DFT results

formula; space group; system; method; remark; ΔE_sub [eV]
TaSiC₂; P3m1, #156; vanadium on the Si site, 1 of 9 replaced; PET-MAD-S 1.6 (machine-learned potential); -; -0.3
ordered Zr₀.₅Ti₀.₅N; P4/mmm, #123; O_N defect (next to 2 Ti and 4 Zr), 1 of 16 replaced; PBE; -; -1.6
GdBi₂O₄I; P4/mmm, #123; La_Gd defect, 1 of 4 replaced; PBEsol; -; 0.1
B2 ScAg; Pm3̄m, #221; Au_Ag defect, 1 of 16 replaced; MACE-MPA-0 (machine-learned potential); -; -1.1
ordered Hg₀.₅Zn₀.₅Se; R3m, #160; Ga_Hg defect, -1% (0001) biaxial strain ({111} of the parent cubic lattice), 1 out of 7 replaced; SevenNet-l3i5 (machine-learned potential); -; -1.2
ordered Sn₀.₂₅Si₀.₇₅; P4̄m2, #115; Ga_Sn defect, 1 of 8 replaced; SevenNet-l3i5 (machine-learned potential); -; -0.4
Si; -; P_Si defect, 1 of 54 replaced; PET-OMat-S (machine-learned potential); -; 0.1
AlB2-type ZrB₂; -; Ta_Zr defect, 1 of 8 replaced; MACE-MPA-0 (machine-learned potential); -; 0.7
ordered Ge₀.₈₇₅Si₀.₁₂₅; P3m1, #156; P_Si defect, 1 of 4 replaced; PBEsol; doubtful; 0.3
ordered Ge₀.₂₅Si₀.₇₅; P6̄m2, #187; As_Si defect (next to 1 Ge and 3 Si), 1 of 24 replaced; PET-OMat-S (machine-learned potential); -; 0.3
In2YAlN4; Pm; Cd substituting for Y, 1 in 4; MACE-MPA-0 (machine-learned potential); -; 3.9
ScInAlN3; P3m1; C substituting for N (site 5 of 6), 1 in 24; SevenNet-0+D3(BJ) (machine-learned potential); -; 3.6
NbWSSe3; P3m1; Bi substituting for Se (site 1 of 3), 1 in 12; PBE+D3(BJ); -; 1.5
ordered InSe₀.₅S₀.₅; R3m, #160; As_S defect, 1 of 7 replaced; MACE-MPA-0+D3(BJ) (machine-learned potential); -; 1.5
hexagonal La2O3; P-3m1; As substituting for O (4-fold site), 1 in 18; PBE; -; 7.5
Bi₂Sb₂SeTe₅; -; Ge_Sb defect in a sheet, 1 of 4 replaced; r2SCAN+rVV10; doubtful: it includes the strain energy of another functional's geometry; 0.8
Li5In4; P-3m1; Cd substituting for In (next to 3 In and 11 Li), 1 in 16; vdW-DF; doubtful: it includes the strain energy of another functional's geometry; -0.1
ScInAl2O6; R3; Sn substituting for Al (site 1 of 2), 1 in 8; MACE-MPA-0 (machine-learned potential); -; 4.6
magnesium lutetium sulfide MgLu₂S₄; I4₁/amd, #141; Ag_Mg defect, 1 of 4 replaced; SevenNet-l3i5 (machine-learned potential); -; 2.9
zinc tin phosphide ZnSnP₂; P4̄m2, #115; Si_P defect, 1 of 16 replaced; SevenNet-l3i5 (machine-learned potential); -; 1.1
α-Si₃N₄; -; O_N defect (site 4 of 4), 1 of 16 replaced; PBEsol; -; 1.2
silver indium sulfide AgInS₂; Fdd2, #43; Pb_Ag defect, biaxial ε∥ = -1% on (110), doping level 1/8; r2SCAN; -; 1.1
orthorhombic perovskite BaTiO₃; -; Fe_Ti defect, 1 of 6 replaced; PBE; -; 6.3
Mo₃CrS₄Se₄; P3m1, #156; Sb_Mo defect (next to 6 S), 1 of 9 replaced; PET-OMat-S (machine-learned potential); doubtful: it includes the strain energy of another functional's geometry; 5.0